Formula; Case; Method; Remark; Result
gas-phase reaction Mg(acac)2(OH2) → Mg(acac)2 + H2O; acac: acetylacetonato; a collision-limit estimate on CCSD(T)//PBE0-D3(BJ); not checked against measurements; "common logarithm of an upper bound on the high-pressure-limit rate constant in s⁻¹ at 200 °C 11.7; common logarithm of an upper bound on the high-pressure-limit rate constant in s⁻¹ at 300 °C 12.5; common logarithm of an upper bound on the high-pressure-limit rate constant in s⁻¹ at 400 °C 13.0"
the gas-phase reaction Cr(CO)5(NCMe) → Cr(CO)5 + MeCN; NCMe: acetonitrile; a collision-limit estimate on PBE0-D3(BJ); not checked against measurements; "common logarithm of an upper bound on the high-pressure-limit rate constant in s⁻¹ at 200 °C 4.0; common logarithm of an upper bound on the high-pressure-limit rate constant in s⁻¹ at 300 °C 6.6; common logarithm of an upper bound on the high-pressure-limit rate constant in s⁻¹ at 400 °C 8.3"
gas-phase reaction GaMe2F → GaMeF + Me; -; a collision-limit estimate on ωB97M(2)//PBE0-D3(BJ); not checked against measurements; "common logarithm of an upper bound on the high-pressure-limit rate constant in s⁻¹ at 200 °C -17.0; common logarithm of an upper bound on the high-pressure-limit rate constant in s⁻¹ at 300 °C -10.9; common logarithm of an upper bound on the high-pressure-limit rate constant in s⁻¹ at 400 °C -6.5"
gas-phase reaction TaOCl3 → TaOCl2 + Cl; -; a collision-limit estimate on ωB97M(2)//PBE0-D3(BJ); not checked against measurements; "common logarithm of an upper bound on the high-pressure-limit rate constant in s⁻¹ at 200 °C -34.5; common logarithm of an upper bound on the high-pressure-limit rate constant in s⁻¹ at 300 °C -25.5; common logarithm of an upper bound on the high-pressure-limit rate constant in s⁻¹ at 400 °C -19.2"
the gas-phase reaction Ga(NH2)3 → Ga(NH2)2 + NH2; -; a collision-limit estimate on CCSD(T)//PBE0-D3(BJ); not checked against measurements; "common logarithm of an upper bound on the high-pressure-limit rate constant in s⁻¹ at 200 °C -23.0; common logarithm of an upper bound on the high-pressure-limit rate constant in s⁻¹ at 300 °C -15.7; common logarithm of an upper bound on the high-pressure-limit rate constant in s⁻¹ at 400 °C -10.7"
gas-phase reaction WEt6 → WEt5 + Et; -; a collision-limit estimate on r²SCAN-D4//PBE0-D3(BJ); not checked against measurements; "common logarithm of an upper bound on the high-pressure-limit rate constant in s⁻¹ at 200 °C 10.2; common logarithm of an upper bound on the high-pressure-limit rate constant in s⁻¹ at 300 °C 12.2"
gas-phase reaction GaMe2(OSiH3) → GaMe(OSiH3) + Me; -; a collision-limit estimate on ωB97M-V//PBE0-D3(BJ); not checked against measurements; "common logarithm of an upper bound on the high-pressure-limit rate constant in s⁻¹ at 200 °C -16.8; common logarithm of an upper bound on the high-pressure-limit rate constant in s⁻¹ at 300 °C -10.7; common logarithm of an upper bound on the high-pressure-limit rate constant in s⁻¹ at 400 °C -6.5"
gas-phase reaction Zn(NH2)(NMe2) → Zn(NMe2) + NH2; -; a collision-limit estimate on ωB97M(2)//PBE0-D3(BJ); not checked against measurements; "common logarithm of an upper bound on the high-pressure-limit rate constant in s⁻¹ at 200 °C -21.9; common logarithm of an upper bound on the high-pressure-limit rate constant in s⁻¹ at 300 °C -14.9; common logarithm of an upper bound on the high-pressure-limit rate constant in s⁻¹ at 400 °C -10.0"